Benchmark for monoclinic Cu2GeS3 (Cc)

Longitudinal speed of sound: calculated: revPBE 5.05 km/s; PBE 5.19 km/s; vdW-DF2 4.82 km/s; OFR2 5.31 km/s; optB86b-vdW 5.23 km/s; BEEF-vdW 4.99 km/s; vdW-DF-cx 5.28 km/s; LDA 5.59 km/s; r2SCAN+rVV10 5.46 km/s; r2SCAN 5.42 km/s; rVV10 5.15 km/s; PBEsol 5.42 km/s; rev-vdW-DF2 5.2 km/s; RPBE 5 km/s | measured: 5.66 km/s (298 K, ultrasonic)
Debye temperature: calculated: PBE 344 K; HSE06 354 K; optB88-vdW 334 K; optB86b-vdW 338 K; RPBE 335 K; MS2 347 K; r2SCAN 359 K; revPBE+D3 338 K; PBE0 356 K; LDA 368 K; BEEF-vdW 331 K; PBEsol 355 K; OFR2 348 K; revTPSS 329 K | measured: 254 K (300 K); 252 K
Density: calculated: HSEsol 4.56 g/cm³; HSE06+D3 4.59 g/cm³; HSE06 4.39 g/cm³; r2SCAN 4.48 g/cm³; PBEsol 4.564 g/cm³; PBE 4.335 g/cm³; r2SCANh 4.48 g/cm³; r2SCAN+rVV10 4.54 g/cm³ | measured: 4.36 g/cm³